First-principles data

Formula	Space group	Theory	Remark	Formation enthalpy [eV/atom]
Mg₈Ag₆AlGa	#139	TM	doubtful: it includes the strain energy of another functional's geometry	-0.13
Pb₂CdZnSe₄	#156	HSE06 hybrid DFT	-	-0.58
Ti₃TaCo₄	#123	GGA-PBEsol	-	-0.35
Nb₄Ti₄Ru₄Al₃Ga	#215	MS-PBEl	doubtful: it includes the strain energy of another functional's geometry	-0.41